Computed values

crystal; space group; method; remark; E_f [eV/atom]
Cs₄GaI₅; I4, No. 79; MACE-MPA-0 (machine-learned potential); -; -1.44
CrMoRu; Imma, No. 74; revTPSS; doubtful: it includes the strain energy of another functional's geometry; 0.25